{"compound": "Ti5Zn2Ga5", "space_group": "C2/m, no. 12", "system": "neutral Ti vacancy (next to 6 Ga, 2 Ti and 4 Zn), 36 atoms per supercell, pure elements as reference", "method": "r2SCAN", "formation energy [eV]": 2.2}